First-principles data

Compound  Case  Functional  Remark  Result
bare p(2×2) reconstruction of Ge(100), dimers buckled  reaction H2 → H* + H* (dissociative adsorption), surface cell area 1.28 nm²  RPBE//r2SCAN+rVV10  not checked against measurements  E_ads before reaction (negative = bound) 0.03 eV; reaction energy from separated reactants to product -0.50 eV; energy of the product at the best site found, relative to the separated reactants -0.69 eV
(2×1) Si(100) with one hydrogen atom chemisorbed on each atom of the surface dimers  etch step (*Si)2(*SiH)SiI + I2(g) → (*Si)(*SiH)SiI2 + *SiI (I2 breaking the Si-Si back bond), 1.18 nm² supercell  HSE06-D3(BJ)//r2SCAN+rVV10  not checked against measurements  adsorption energy E_ads before reaction (negative = exothermic) -0.59 eV; product energy relative to the separated reactants 0.25 eV
silanol-terminated SiO2(101) in the α-cristobalite structure, αOH = 4.9 OH/nm² (single silanols only)  reaction O-SnMe(NMe2)2* + O3 → O-Sn(NMe2)2(OOOMe)* (oxidant's insertion; following O-H* + SnMe(NMe2)3 → O-SnMe(NMe2)2* + HNMe2; the grafted Sn is bonded to one O of the surface), surface cell area 1.63 nm²  RPBE//r2SCAN+rVV10  not checked against measurements; the surface has already gained unpaired spins  E_ads before reaction (negative = bound) -0.22 eV
fluorinated monoclinic ZrO2(-111), with 18.0 F per nm²  etch step HBr(g) → Br (on 1 Zr) + H (on 1 O), with the surface's Zr-F and Zr-F formed, and O-Zr and Zr-F parted (HBr splitting its H-Br bond, starting over Zr and O), 1.33 nm² cell  r2SCAN+rVV10  not checked against measurements; the surface is metastable, as it has a lower form  adsorption energy E_ads before reaction (negative = exothermic) -0.36 eV; product energy relative to the separated reactants 0.45 eV
β-Si3N4(0001) (NH2: 6.0/nm², NH: 6.0/nm²)  reaction N-AlMe(NH2)* + NH3 → N-Al(NH2)2* + CH4 (co-reactant's ligand exchange; following N-H* + AlMe3 → N-AlMe2* + CH4 and then N-AlMe2* + NH3 → N-AlMe(NH2)* + CH4; the grafted Al is bonded to one N and two NH2 of the surface), 1.50 nm² surface cell  rev-vdW-DF2//r2SCAN+rVV10  not checked against measurements  adsorption energy E_ads of the reactant (negative = exothermic) -0.41 eV; ΔE_rxn (separated reactants → separated products) -0.89 eV; reaction energy from isolated reactants to adsorbed products (before desorption) -1.03 eV; desorption energy of the gaseous byproduct 0.14 eV
clean (10-10) surface of GaN  reaction NH2N(CH3)2(g) → NH2* + N(CH3)2* (dissociative adsorption; NH2 goes to the N atom and N(CH3)2 to the Ga atom) at two bonded surface atoms (bare Ga and bare N), surface cell area 1.32 nm²  rev-vdW-DF2//r2SCAN+rVV10  not checked against measurements  E_ads before reaction (negative = bound) -2.10 eV; reaction energy from separated reactants to product -2.00 eV
hydroxylated ZnO (wurtzite) (0001), 5.6 bridging OH/nm^2  reaction O-InEt2* + H2O → O-InEt(OH)* + C2H6 (co-reactant's ligand exchange; following O-H* + InEt3 → O-InEt2* + C2H6; the grafted In is bonded to one O and one OH of the surface), surface cell area 1.08 nm²  HSE06-D3(BJ)//r2SCAN+rVV10  not checked against measurements; the polar slab has an unscreened field  E_ads before reaction (negative = bound) -1.41 eV; ΔE_rxn from the separated reactants to the separated products -0.91 eV; reaction energy for the lowest-energy site found, between separated reactants and separated products -1.01 eV; reaction energy from separated reactants to adsorbed products, before desorption -1.27 eV; desorption energy E_des (gaseous product) 0.36 eV